Simulation summary

1. Ta2WO8 (space group Cm): r2SCAN meta-GGA V_avg (vs. Li, lower cutoff 0.05 V) 1.05 V, specific capacity Q for Li at potentials ≥ 0.05 V 636 mAh/g, volumetric change when discharged against lithium to a 0.05 V cut-off 60 %
2. Nb₃S₄ (space group R3̄, no. 148): r2SCAN+rVV10 V_avg (vs. Li, lower cutoff 0.05 V) 1.12 V, specific capacity Q for Li at potentials ≥ 0.05 V 527 mAh/g, volumetric change when discharged against lithium to a 0.05 V cut-off 59 %
3. Nb₄S₅ (space group R3m, no. 160): r2SCAN+rVV10 V_avg (vs. Li, lower cutoff 0.05 V) 1.11 V, specific capacity Q for Li at potentials ≥ 0.05 V 504 mAh/g, volumetric change when discharged against lithium to a 0.05 V cut-off 98 %
4. CrNi₂S₄ (space group Imma, no. 74): r2SCAN meta-GGA V_avg (vs. Li, lower cutoff 0.05 V) 1.66 V, specific capacity Q for Li at potentials ≥ 0.05 V 720 mAh/g, volumetric change when discharged against lithium to a 0.05 V cut-off 95 %